PBEsol (partly with r2SCAN force constants) + T-matrix and Boltzmann transport run on cubic BAs, O substitutional on As, off-centre O configuration, q = +1, n_def = 1 × 10^20 cm^-3, phonon–electron scattering omitted (remark: the same calculation in r2SCAN missed its lab check on dopants that give free carriers; from a small supercell, whose images affect the defect strongly) finished: average rate of phonon scattering by defects at 1.5 THz from bond-stiffness changes alone = 1.9 ns⁻¹, average rate of phonon scattering by defects at 2 THz from bond-stiffness changes alone = 8.3 ns⁻¹, average rate of phonon scattering by defects at 3 THz from bond-stiffness changes alone = 160 ns⁻¹, average rate of phonon scattering by defects at 4 THz from bond-stiffness changes alone = 110 ns⁻¹, average rate of phonon scattering by defects at 6 THz from bond-stiffness changes alone = 82 ns⁻¹, average rate of phonon scattering by defects at 8 THz from bond-stiffness changes alone = 76 ns⁻¹
r2SCAN + T-matrix and Boltzmann transport run on In1 N1, Mg substitutional on In, charge -1, defect conc. 1E20 cm-3, w/o free-carrier scattering (remark: this method missed its lab check on dopants that give free carriers; the defect's scattering is probably a little low) finished: average rate of phonon scattering by defects at 0.5 THz from bond-stiffness changes alone = 0.0017 ns⁻¹, average rate of phonon scattering by defects at 1 THz from bond-stiffness changes alone = 0.037 ns⁻¹, average rate of phonon scattering by defects at 1.5 THz from bond-stiffness changes alone = 0.22 ns⁻¹, average rate of phonon scattering by defects at 2 THz from bond-stiffness changes alone = 0.81 ns⁻¹, average rate of phonon scattering by defects at 3 THz from bond-stiffness changes alone = 10 ns⁻¹, average rate of phonon scattering by defects at 4 THz from bond-stiffness changes alone = 6.8 ns⁻¹